DFT results

Formula & Space group & Functional & N(E) within ~0.2 eV of E_F [states/eV per atom] \\
\hline
C2GeSi2 & R-3m & r²SCAN & 0.177 \\